Calculated properties

With optB86b-vdW on r2SCAN geometries, we obtain for Al migration by the vacancy mechanism in TaC (space group Fm-3m) (on Ta's site, paired with a vacancy of Ta) (remark: not checked against measurements) a vacancy–solute binding energy, positive for attraction of -0.10 eV.

Calculations on an adlayer of N(CH3)3 on Co(0001) (0.85 nm² cell) with RPBE//rev-vdW-DF2 (remark: not checked against measurements) yield an average chemisorption or physisorption energy per adsorbate at 1.2 per nm², negative if bound of 0.08 eV and an average chemisorption or physisorption energy per adsorbate at 2.4 per nm², negative if bound of 0.33 eV.